Formula & Functional & Surface energy [J/m²] & Clearing potential [eV] & Mean surface stress [N/m] & Distance to a phase boundary [eV] \\
\hline
Al-containing Si(001) at +1.5% strain in equilibrium with a reservoir of H at Δμ = −0.12 eV & r2SCAN meta-GGA & 0.412 & -1.07 & 0.218 & 0.065 \\